Calculations on La4FeSn8 in Pmm2 with r2SCAN meta-GGA yield a minimum iron–tin bond distance d_min of 2.57 angstrom, a NN Sn–Sn separation of 2.96 angstrom and a minimum lanthanum–tin bond distance d_min of 3.31 angstrom.

Calculations on Sr8Mn3N8 in C2/m with r2SCAN meta-GGA yield a minimum manganese–nitrogen bond distance d_min of 1.71 angstrom and a minimum strontium–nitrogen bond distance d_min of 2.53 angstrom.

Calculations on K2PmScSe4 in P2/m with r2SCAN+rVV10 yield a minimum scandium–selenium bond distance d_min of 2.76 angstrom, a minimum promethium–selenium bond distance d_min of 2.91 angstrom and a minimum potassium–selenium bond distance d_min of 3.20 angstrom.

With r2SCAN meta-GGA, we obtain for AgZn2 in Cm a minimum silver–zinc bond distance d_min of 2.69 angstrom and a NN Zn–Zn separation of 2.72 angstrom.

Calculations on K2Na2HgSb2 in R-3m with r2SCAN+rVV10 yield a minimum mercury–antimony bond distance d_min of 2.64 angstrom, a minimum sodium–antimony bond distance d_min of 3.34 angstrom and a minimum potassium–antimony bond distance d_min of 3.45 angstrom.

Calculations on VFe4Sn in F-43m with r2SCAN meta-GGA yield a NN Fe–Fe separation of 2.45 angstrom, a minimum iron–tin bond distance d_min of 2.88 angstrom and a minimum vanadium–iron bond distance d_min of 2.88 angstrom.

With r2SCAN meta-GGA, we obtain for Cu6ZnIn in Pmm2 a NN Cu–Cu separation of 2.52 angstrom, a minimum copper–zinc bond distance d_min of 2.58 angstrom and a minimum copper–indium bond distance d_min of 2.66 angstrom.

Calculations on KAmSiSe4 in P21 with r2SCAN+rVV10 yield a minimum silicon–selenium bond distance d_min of 2.25 angstrom, a minimum americium–selenium bond distance d_min of 2.95 angstrom and a minimum potassium–selenium bond distance d_min of 3.32 angstrom.

With r2SCAN meta-GGA, we obtain for Ti2FeNiPd2Al2 in P-4m2 a minimum iron–aluminum bond distance d_min of 2.62 angstrom, a minimum nickel–aluminum bond distance d_min of 2.62 angstrom, a minimum palladium–aluminum bond distance d_min of 2.62 angstrom, a minimum titanium–iron bond distance d_min of 2.62 angstrom and a minimum titanium–palladium bond distance d_min of 2.62 angstrom.

Calculations on SrAgSnTe3 in P21/m with r2SCAN+rVV10 yield a NN Ag–Ag separation of 2.81 angstrom, a minimum silver–tellurium bond distance d_min of 2.85 angstrom, a minimum tin–tellurium bond distance d_min of 3.01 angstrom and a minimum strontium–tellurium bond distance d_min of 3.37 angstrom.

With r2SCAN meta-GGA, we obtain for Lu5Co4Ge10 in P4/mbm a minimum cobalt–germanium bond distance d_min of 2.29 angstrom and a minimum lutetium–germanium bond distance d_min of 2.79 angstrom.

With r2SCAN meta-GGA, we obtain for LaNiN3 in Cmmm a NN N–N separation of 1.21 angstrom, a minimum nickel–nitrogen bond distance d_min of 1.85 angstrom and a minimum lanthanum–nitrogen bond distance d_min of 2.52 angstrom.

With r2SCAN meta-GGA, we obtain for Ca2Pt2Sn3 in C2/m a minimum platinum–tin bond distance d_min of 2.70 angstrom and a minimum calcium–platinum bond distance d_min of 3.12 angstrom.

With r2SCAN+rVV10, we obtain for Na2ErSbTe4 in P2/m a minimum erbium–tellurium bond distance d_min of 3.06 angstrom, a minimum antimony–tellurium bond distance d_min of 3.07 angstrom and a minimum sodium–tellurium bond distance d_min of 3.21 angstrom.

With r2SCAN meta-GGA, we obtain for ordered SrGe1.5Si0.5 in Fmmm a minimum germanium–silicon bond distance d_min of 2.42 angstrom and a minimum strontium–germanium bond distance d_min of 3.24 angstrom.

With r2SCAN meta-GGA, we obtain for NH4CuCl3 in P-4m2 a minimum nitrogen–hydrogen bond distance d_min of 1.03 angstrom, a minimum copper–chlorine bond distance d_min of 2.37 angstrom and a minimum hydrogen–chlorine bond distance d_min of 2.37 angstrom.

With r2SCAN meta-GGA, we obtain for Ca3Ni4Zn4 in I-43m a minimum nickel–zinc bond distance d_min of 2.33 angstrom and a minimum calcium–zinc bond distance d_min of 3.02 angstrom.

With r2SCAN+rVV10, we obtain for Rb2Li2HfSe4 in C2/m a minimum lithium–selenium bond distance d_min of 2.46 angstrom, a minimum hafnium–selenium bond distance d_min of 2.68 angstrom and a minimum rubidium–selenium bond distance d_min of 3.44 angstrom.

With r2SCAN meta-GGA, we obtain for CsCu5Se3 in Pmma a minimum copper–selenium bond distance d_min of 2.36 angstrom and a minimum cesium–selenium bond distance d_min of 3.59 angstrom.

With r2SCAN meta-GGA, we obtain for PtZnBi in F-43m a minimum platinum–bismuth bond distance d_min of 2.75 angstrom and a minimum platinum–zinc bond distance d_min of 2.75 angstrom.

Calculations on AuMo6Te6 in C2/m with r2SCAN+rVV10 yield a NN Mo–Mo separation of 2.63 angstrom, a minimum gold–tellurium bond distance d_min of 2.72 angstrom and a minimum molybdenum–tellurium bond distance d_min of 2.78 angstrom.

Calculations on Mg2Hf3Pt3 in P63/mcm with r2SCAN meta-GGA yield a NN Mg–Mg separation of 2.68 angstrom and a minimum hafnium–platinum bond distance d_min of 2.73 angstrom.

Calculations on Mo2O2(PO4)(P2O7) in Cc with r2SCAN+U yield a minimum phosphorus–oxygen bond distance d_min of 1.48 angstrom and a minimum molybdenum–oxygen bond distance d_min of 1.66 angstrom.

Calculations on Li2RaSe2 in I4/mmm with r2SCAN meta-GGA yield a minimum lithium–selenium bond distance d_min of 2.58 angstrom and a minimum radium–selenium bond distance d_min of 3.54 angstrom.

Calculations on TlCeSn2Br8 in P2/m with r2SCAN+U yield a minimum tin–bromine bond distance d_min of 2.89 angstrom, a minimum cerium–bromine bond distance d_min of 2.93 angstrom and a minimum thallium–bromine bond distance d_min of 3.23 angstrom.

With r2SCAN meta-GGA, we obtain for La3PdGa3 in C2/m a NN Ga–Ga separation of 2.46 angstrom, a minimum palladium–gallium bond distance d_min of 2.62 angstrom, a minimum lanthanum–gallium bond distance d_min of 3.12 angstrom and a minimum lanthanum–palladium bond distance d_min of 3.17 angstrom.

Calculations on Rb2K3NaI6 in C2/m with r2SCAN+rVV10 yield a minimum sodium–iodine bond distance d_min of 3.35 angstrom, a minimum potassium–iodine bond distance d_min of 3.45 angstrom and a minimum rubidium–iodine bond distance d_min of 3.58 angstrom.

With r2SCAN+rVV10, we obtain for Ba6PdN2 in C2/m a minimum barium–nitrogen bond distance d_min of 2.47 angstrom and a minimum barium–palladium bond distance d_min of 3.17 angstrom.

Calculations on Ba3Cu3Sc3InO12 in I222 with r2SCAN+U yield a minimum copper–oxygen bond distance d_min of 1.94 angstrom, a minimum scandium–oxygen bond distance d_min of 2.01 angstrom, a minimum indium–oxygen bond distance d_min of 2.10 angstrom and a minimum barium–oxygen bond distance d_min of 2.67 angstrom.

With r2SCAN+U, we obtain for double perovskite Sr2FeSbO6 in P21/c a minimum antimony–oxygen bond distance d_min of 1.98 angstrom, a minimum iron–oxygen bond distance d_min of 2.02 angstrom and a minimum strontium–oxygen bond distance d_min of 2.55 angstrom.

With r2SCAN+rVV10, we obtain for Rb2Y2Se3S in P3m1 a minimum yttrium–sulfur bond distance d_min of 2.79 angstrom, a minimum yttrium–selenium bond distance d_min of 2.87 angstrom, a minimum rubidium–sulfur bond distance d_min of 3.33 angstrom and a minimum rubidium–selenium bond distance d_min of 3.39 angstrom.

Calculations on Zr3TiNb3N8 in R-3m with r2SCAN meta-GGA yield a minimum titanium–nitrogen bond distance d_min of 2.11 angstrom, a minimum niobium–nitrogen bond distance d_min of 2.19 angstrom and a minimum zirconium–nitrogen bond distance d_min of 2.22 angstrom.